DFT results

Within r²SCAN, a Sc substitutional on Ga in zinc blende GaSb (F-43m, #216) (1 in 16) is found to have a lattice constant a of 6.166 Å, a mean distance between the dopant and its 4 nearest neighbours of 2.814 Å and a ΔV<sub>atom</sub>/V<sub>atom</sub> of 1.699 %.